Calculations on In substituting for Zn (8-fold site) in Ru9Zn7Sb8 (space group Fm-3m) (substituted fraction x = 1/7) with DFT-HSE06 yield an electronic DOS in a window of about ±0.4 eV centered on the Fermi energy of 0.275 states/eV per atom.
With optB88-vdW, we obtain for Re substituting for Ti in ZrTiSe4 (space group P2/m) (substituted fraction x = 1/4) an electronic DOS in a window of about ±0.4 eV centered on the Fermi energy of 0.328 states/eV per atom, a spin polarization around the Fermi energy of 1.01 %, a net spin magnetic moment per cell of 2.651 Bohr magnetons and a largest on-site spin moment of 1.513 Bohr magnetons.